Simulation summary

| Crystal | Symmetry | Functional | Result |
|---|---|---|---|
| CdAl2O4 | P-42m | B3LYP | elastic constant C33 181.2 GPa; elastic constant C44 40.30 GPa; Poisson's ratio (Hill average) 0.319 |
| trigonal C4MoSiV2 | No. 156 | DFT (PBEsol) | elastic constant C33 347.2 GPa; elastic constant C44 44.36 GPa; Poisson's ratio (Hill average) 0.375; longitudinal speed of sound in a polycrystal 7.688 km/s; transverse speed of sound in a polycrystal 3.438 km/s; elastic Debye temperature 514.3 K |
| rhombohedral barium lanthanum oxide Ba3La4O9 | No. 148 | DFT (PBEsol) | elastic constant C33 161.4 GPa; elastic constant C44 23.00 GPa; Poisson's ratio (Hill average) 0.357; longitudinal speed of sound in a polycrystal 4.785 km/s; transverse speed of sound in a polycrystal 2.259 km/s; elastic Debye temperature 281.7 K |
| tetragonal V-Ag-Cu compound V3AgCu | No. 107 | DFT (PBEsol) | elastic constant C33 224.8 GPa; elastic constant C44 63.37 GPa; Drude plasma energy (mean over directions) 3.919 eV; Drude plasma energy (in the basal plane) 4.138 eV; Drude plasma energy (along c) 3.438 eV; resistivity times mean free path, ρλ (mean over directions) 10.10 10⁻¹⁶ Ω m² |
| trigonal tantalum molybdenum tungsten carbide Ta2MoWC2 | No. 156 | DFT (PBEsol) | elastic constant C33 520.3 GPa; elastic constant C44 146.4 GPa; Drude plasma energy (mean over directions) 5.305 eV; Drude plasma energy (in the basal plane) 5.244 eV; Drude plasma energy (along c) 5.423 eV; resistivity times mean free path, ρλ (mean over directions) 11.12 10⁻¹⁶ Ω m² |
| trigonal hafnium zirconium platinum nitride HfZr3Pt2N2 | No. 156 | DFT (PBEsol) | elastic constant C33 337.0 GPa; elastic constant C44 82.93 GPa; Poisson's ratio (Hill average) 0.365; longitudinal speed of sound in a polycrystal 4.842 km/s; transverse speed of sound in a polycrystal 2.232 km/s; elastic Debye temperature 301.6 K |
| tetragonal lanthanum copper silicide LaCu3Si | No. 99 | DFT (PBEsol) | elastic constant C33 167.0 GPa; elastic constant C44 54.52 GPa; Drude plasma energy (mean over directions) 4.537 eV; Drude plasma energy (in the basal plane) 4.000 eV; Drude plasma energy (along c) 5.455 eV; resistivity times mean free path, ρλ (mean over directions) 12.27 10⁻¹⁶ Ω m² |
| rhombohedral AsCdPSn | No. 160 | DFT (PBEsol) | elastic constant C33 92.23 GPa; elastic constant C44 17.44 GPa; Poisson's ratio (Hill average) 0.329; longitudinal speed of sound in a polycrystal 4.007 km/s; transverse speed of sound in a polycrystal 2.023 km/s; elastic Debye temperature 226.2 K |
| rhombohedral S6SbScZn2 | No. 146 | DFT (PBEsol) | elastic constant C33 119.5 GPa; elastic constant C44 23.48 GPa; highest zone-centre vibration of the computed cell 332.4 cm⁻¹; Poisson's ratio (Hill average) 0.359; longitudinal speed of sound in a polycrystal 5.316 km/s; transverse speed of sound in a polycrystal 2.492 km/s |
| Pt2ZnGa2 | P-3m1 | HSE06 hybrid DFT | elastic constant C33 267.8 GPa; elastic constant C44 47.77 GPa; Poisson's ratio (Hill average) 0.349; longitudinal speed of sound in a polycrystal 4.221 km/s; transverse speed of sound in a polycrystal 2.035 km/s; elastic Debye temperature 268.7 K |
| trigonal yttrium scandium sulfide YSc2S3 | No. 164 | WC | elastic constant C33 154.4 GPa; elastic constant C44 91.83 GPa; Poisson's ratio (Hill average) 0.279; longitudinal speed of sound in a polycrystal 6.673 km/s; transverse speed of sound in a polycrystal 3.694 km/s; elastic Debye temperature 465.9 K |
| trigonal Mg2O2PbS2Sr | No. 156 | rVV10 | elastic constant C33 92.93 GPa; elastic constant C44 30.45 GPa; Poisson's ratio (Hill average) 0.312 |
| tetragonal CuGa2Ir2MnTi2 | No. 115 | DFT (PBEsol) | elastic constant C33 281.2 GPa; elastic constant C44 120.4 GPa; Poisson's ratio (Hill average) 0.320; longitudinal speed of sound in a polycrystal 5.417 km/s; transverse speed of sound in a polycrystal 2.788 km/s; elastic Debye temperature 391.1 K |
| trigonal calcium cadmium oxide Ca2CdO3 | No. 164 | r2SCAN meta-GGA | elastic constant C33 208.9 GPa; elastic constant C44 62.36 GPa; Poisson's ratio (Hill average) 0.277; longitudinal speed of sound in a polycrystal 6.623 km/s; transverse speed of sound in a polycrystal 3.681 km/s; elastic Debye temperature 511.2 K |
| tetragonal copper zinc chloride Cu2ZnCl4 | No. 111 | GFN1-xTB (tight binding) | elastic constant C33 38.41 GPa; elastic constant C44 12.41 GPa; Poisson's ratio (Hill average) 0.350; longitudinal speed of sound in a polycrystal 3.221 km/s; transverse speed of sound in a polycrystal 1.547 km/s; elastic Debye temperature 182.0 K |
| tetragonal yttrium osmium aluminum boride YOs2Al2B | No. 123 | DFT (PBEsol) | elastic constant C33 283.1 GPa; elastic constant C44 69.04 GPa; Poisson's ratio (Hill average) 0.250; longitudinal speed of sound in a polycrystal 5.740 km/s; transverse speed of sound in a polycrystal 3.314 km/s; elastic Debye temperature 437.0 K |